DFT results

formula, symmetry, case, functional, remark, result, measured
Sr2Rh4GeSb3, "P-4m2, no. 115", "neutral vacancy on the rhodium sublattice (VRh) (site 1 of 3), 30-atom host supercell", r2SCAN, -, mean radial displacement of the defect's first coordination shell (positive outward) -0.084 Å; maximum host-atom displacement 0.117 Å, -
MoPd2Ge3, "Pmc21, no. 26", "(010) surface, d_slab = 9.3 Å", HSE12s, doubtful: it includes the strain energy of another functional's geometry, surface energy σ 2.4 J/m^2, -
HfTi2Ru2NiGa2Al, Amm2, -, MVS, -, reflectance (589 nm) 56.14 %; RI at 589 nm 3.946; imaginary part of the refractive index at 589 nm 3.394; RI at 193 nm 1.337; imaginary part of the refractive index at 193 nm 2.148, -
BaCo2Ge2, "I4/mmm, no. 139", "(100) surface, d_slab = 7.9 Å", HSE06, -, E_vac − E_F 3.1 eV, -
Pt8Sb, "C2/m, no. 12", -, PBEsol, -, a-axis lattice constant 9.270 Å; unit-cell parameter b 8.389 Å; c 3.979 Å; mass density 19.98 g/cm3; nearest-neighbor distance averaged over all atoms 2.789 Å; mean interatomic distance between antimony and its 12 nearest neighbouring atoms 2.804 Å, -
PdSn, P63/mmc, "(11-20) surface, 6.1 Å film", r²SCAN+SOC, -, E_vac − E_F 4.5 eV, -
Cd6ZnS2Se5, "R3m, no. 160", "neutral zinc on the cadmium site (ZnCd) (site 1 of 6), 42-atom host supercell", PBEsol, -, theoretical largest energy gap near the Fermi level 0.575 eV; theoretical energy separation between the highest filled and lowest empty states 0.575 eV, -
Be2Zn3SSe4, I-4m2, "neutral Be interstitial, 50-atom cell, from the pure elements", r²SCAN+rVV10, -, defect formation enthalpy ΔH_f 3.5 eV, -
VMoPt14, "P4/mmm, no. 123", "neutral vacancy on the platinum sublattice (v_Pt) (site 1 of 5), 32-atom cell, μ_i = μ_i(pure element)", r²SCAN+rVV10, doubtful: it includes the strain energy of another functional's geometry, defect formation enthalpy ΔH_f 1.2 eV, -
CaYPd4Al2, "P-6m2, no. 187", "(11-20) surface, d_slab = 8.6 Å", r²SCAN+D3(BJ), -, surface energy σ 1.6 J/m^2, -
Co2Pt2Ni4Si3Ge, "I4mm, no. 107", -, r2SCAN, -, mass density 10.29 g/cm3; nearest-neighbor distance averaged over all atoms 2.294 Å; a-axis lattice constant 4.913 Å; c 12.03 Å; mean interatomic distance between germanium and its 9 nearest neighbouring atoms 2.425 Å; mean interatomic distance between silicon and its 9 nearest neighbouring atoms 2.411 Å, -
AgCuSn, "F-43m, no. 216", "substitutional indium impurity at the silver site (InAg), 1/8 substitution", LDA, -, "near-Fermi-level density of states (DOS, window half-width ≈ 0.4 eV) 0.366 states/eV per atom", -
Cd4HgS5, "Imm2, no. 44", "(100) surface, d_slab = 8.3 Å", WC, -, ionization energy 5.9 eV, -
MgZr6Sn, "P-6m2, no. 187", -, N12, -, "near-Fermi-level density of states (DOS, window half-width ≈ 0.4 eV) 0.967 states/eV per atom", -
VMoTaO6, "P-421m, no. 113", -, r2SCAN, -, V/N 11 Å³/atom, -
La4BBrCl4, "C2/m, no. 12", -, r²SCAN+SOC, doubtful: it includes the strain energy of another functional's geometry, ΔE_f -1.9 eV atom⁻¹, -
SrRuIrGa2, "I-4m2, no. 119", "neutral gallium on the ruthenium site (GaRu), 25-atom host supercell", PBEsol, "doubtful: the average over energy may be far from the value at the Fermi level itself, and can even change the other way", "near-Fermi-level density of states (DOS, window half-width ≈ 0.4 eV) 0.549 states/eV per atom", -
HgZnC4N4Se4, "P1, no. 1", "neutral vacancy on the nitrogen sublattice (VN), 28-atom cell, μ_i = μ_i(pure element)", LDA, doubtful: it includes the strain energy of another functional's geometry, defect formation enthalpy ΔH_f 3.5 eV, -
Fe6GaGe, "Fm-3m, no. 225", -, PBEsol, -, K_0 206 GPa, -
Pb4SSe2Te, "R3m, no. 160", "(11-20) surface, d_slab = 6.5 Å", HSE06, -, surface energy σ 0.4 J/m^2, -
La3SnSb2, Immm, "(100) surface, 9.0 Å film", LDA, -, E_vac − E_F 3.9 eV, -
ScSeCl, -, "neutral vacancy on the scandium sublattice (VSc) in a sheet, 36-atom host supercell", HSE06, doubtful, electron affinity χ 6.3 eV, -
VNb4O12, "P1, no. 1", -, MS-B86bl, -, maximum local spin moment 0.970 μ_B, -
CuTa2O6, P-1, "(001) surface, 17.8 Å film", r2SCAN, not the ground state, theoretical energy gap 1.4 eV, bulk CuTa2O6 (phase not stated): band gap = 2.4 eV (approximate)
LaCrS3, "Pnma, no. 62", "(001) surface, d_slab = 19.4 Å", HSE06, -, theoretical energy gap 0.9 eV, -
YbBr2, "Pbcn, no. 60", "(010) surface, d_slab = 8.1 Å", PBEsol, -, surface energy σ 0.3 J/m^2, -
Ba3NiRu2Ir3As6, "F222, no. 22", -, r2SCAN, -, V/N 21 Å³/atom, -
TeO3, "R-3c, no. 167", "substitutional beryllium impurity at the tellurium site (BeTe), 1/8 substitution", PBEsol, -, net spin magnetic moment per cell 4 μ_B; maximum local spin moment 0.534 μ_B, -
Na2InGaSe4, "I-4, no. 82", "(100) surface, d_slab = 6.7 Å", optB88-vdW, doubtful: it includes the strain energy of another functional's geometry, surface energy σ 0.5 J/m^2, -
NiAs-type CoS, -, "(10-10) surface, d_slab = 8.6 Å", r2SCAN, -, nearest-neighbor distance averaged over all atoms 2.238 Å; geometric slab thickness excluding atomic radii 7.473 Å; minimum nearest-neighbour distance 2.187 Å, -
4Hb-TaSe2, "P63/mmc, no. 194", "substitutional ruthenium impurity at the tantalum site (RuTa) (site 2 of 2), 1/12 substitution", optB88-vdW, -, "near-Fermi-level density of states (DOS, window half-width ≈ 0.4 eV) 0.405 states/eV per atom", -
Pb8S5Se3, "Pmm2, no. 25", -, r2SCAN, -, a-axis lattice constant 4.273 Å; unit-cell parameter b 6.071 Å; c 17.11 Å, -